1. Cu-for-W substitution in a freestanding 2H-phase WSe₂ monolayer: r²SCAN+rVV10 + SOC (remark: such values missed their lab check) (−2/−1) double acceptor level above the valence band 1.75 eV, (−2/−1) double acceptor level below the conduction band -0.34 eV, Fermi-level position of the -1/-2 charge-state transition, with the vacuum level as zero -3.34 eV
2. antiparallel HfS₂ homobilayer switching from AbC AcB to AbC BaC stacking by interlayer sliding, εxx = εyy = +4%, atomic planes listed from the bottom, A/B/C for anions and a/b/c for cations: rev-vdW-DF2 (remark: not checked against measurements; sensitive to the choice of valence shells) interlayer cohesive energy 16.37 meV/Å^2, energy barrier for interlayer sliding 12.93 meV per unit cell, lateral sliding barrier divided by the in-plane cell area 1.055 meV/Å^2, τ_max for interlayer sliding 245 MPa
3. perovskite CaTiO3 with 2 Y for Ti and 1 O vacancy in 8 formula units, lowest arrangement found, stress-free, space group P1, pseudocubic axes a ≤ b ≤ c: PBEsol on r²SCAN+rVV10 geometries (remark: this method missed its lab check) optical dielectric constant ε_opt (E ∥ a) 5.01, ε^∞_bb 4.92, high-frequency dielectric constant along c 4.75
4. monoclinic gallium oxide, interstitial O paired with Al replacing Ga, charge +1, spin 1/2, on the Ga site with 6 O at a mean 2.00 Å, about C1 symmetry, nucleus: O with 3 Ga at 1.79 to 1.92 Å, 3.55 Å from the atom with the most spin: DD-PBE0 on HSE06 geometries a_iso(¹⁷O) -2.45 MHz, anisotropic ¹⁷O hyperfine coupling constant b (A∥ = a + 2b) -2.50 MHz, ¹⁷O quadrupolar coupling constant CQ 6.78 MHz, Voronoi spin population of the atom 0.012 electrons
5. amorphous InGaZnO₄ with a low mass density of 5.24 g cm⁻³, In atom (bonded to 6 O; to 5 O without the defect; 2.72 Å from the defect) at interstitial H (charge -1; as a hydroxyl; nearest metals Zn at 2.4 Å, Ga at 2.6 Å, In at 2.6 Å, In at 2.7 Å and Ga at 2.9 Å): HSE06 on r²SCAN geometries (remark: such values missed their lab check, which had only other elements; a learned potential made the glass; metals trap two of the electrons, and in HSE06 such forms are almost never as stable as charge +1) indium-115 quadrupolar coupling C_Q 187 MHz
6. TeOF₂⁻ formation by gas-phase elimination of atomic F from TeOF₃⁻: ωB97M-V//ωB97X-D3(BJ) (remark: not checked against measurements) E_diss at 0 K 4.49 eV
7. La3Nb2N6 (space group I4/mmm), r2SCAN structure: HSE06 + Boltzmann transport with a constant mean free path (remark: the same calculation in r2SCAN missed its lab check; so anisotropic that a polycrystal's value can lie far from the mean; numerically unsure, as it hardly conducts in one direction) apparent carrier conc. n_Hall at 295 K (from magnitude of avg. RH) 0.788 ×10²² cm⁻³
8. Ba-substituted polar orthorhombic ZrO₂ with Ba on 3.12% of cation sites and 1.56% of the O sites vacant to compensate it, +3% biaxial strain relative to the polar phase's (001) plane, lowest-energy orientation for this phase, one Zr₃₁BaO₆₃ SQS cell: GGA-PBEsol (remark: not checked against measurements) minimum pseudocubic lattice parameter 4.966 Å, bpc (apc ≤ bpc ≤ cpc) 5.204 Å, longest pseudocubic lattice parameter 5.434 Å
9. gas-phase reaction Si(OCH3)3(CH2CH2CH3) + SiH(OSiH3)3 → SiH(OCH3)2(CH2CH2CH3) + Si(OCH3)(OSiH3)3, second reactant: a molecular model of a hydride; surface modeled: silica: r²SCAN-D4//ωB97X-D3(BJ) (remark: not checked against measurements) enthalpy of reaction at 298 K -0.7 kJ mol⁻¹
10. gas-phase fragmentation of the Li(OAc)⁻ anion to Li⁻ + OAc: ωB97M-V//ωB97X-D3(BJ) (remark: not checked against measurements; more diffuse functions might bind the anion more) E_diss at 0 K 4.80 eV
11. zinc-blende aluminum arsenide (space group F4̄3m, no. 216), Pd replacing Al: HSE highest stable charge state 1 e, lowest charge state that is stable -2 e
12. zinc blende GaN with Nd on 4.17% of the cation sites, stress-free, one quasi-random Ga46Nd2N48 cell: LDA (remark: not checked against measurements) total energy relative to the wurtzite structure 16.7 meV per formula unit
13. H-covered Si(001)-2×1, strained by −3.0% in its plane, reaction Ge (second layer) + Si (top layer) → Ge (top layer) + Si (second layer) (direct exchange between the top two layers; the two bonded atoms swap places directly, with no adatom or vacancy to help), 2.22 nm² cell: HSE06-D3(BJ)//r²SCAN+rVV10 with a ωB97M-V cluster correction (remark: not checked against measurements) reaction energy ΔE 0.12 eV
14. glassy TiO₂, reaction Ti-O + HF → Ti-F + H-O of one molecule with one Ti-O bond, one bond selected for low E_product, r = 1.79 Å, θ(Ti–O–Ti) = 138°, nearest neighbors of attacked Ti: 5 O, of leaving O: 2 Ti: r²SCAN on r²SCAN+rVV10 geometries (remark: the same calculation in r2SCAN+rVV10 missed its lab check on reaction energies; a learned potential made the glass; other bonds change too; the search is unsure in glasses with a metal; the attacked bond doesn't fully break) energy of the product minus that of the free molecule plus the empty glass -1.15 eV
15. coherent rutile TiO₂/GeO₂ multilayer with periodic (001) stacking, 3 and 3 cation planes in turn, stress-free, space group Amm2: GGA-PBEsol (remark: not checked against measurements) lowest optical phonon frequency at q = 0 (36-atom cell, no non-analytic correction) 70 cm^-1, ω_max(Γ) (optical modes, 36-atom cell, no LO-TO splitting) 808 cm^-1
16. (110) surface of molybdenum with a 2×1 superstructure of oxygen in threefold hollows at half-monolayer coverage, C atom (bonded to 3 H and C; one of 2 alike) of intact adsorbed AlMe2(OiPr), 0.89 nm⁻² coverage: RPBE ΔSCF on r²SCAN+rVV10 geometries (remark: not checked against measurements; at best metastable, as a reacted form is lower) core-level C 1s binding-energy shift (relative to C bonded to 3 H and C in gaseous AlMe2(OiPr), after adding the adsorbate-free surface's work function) -0.82 eV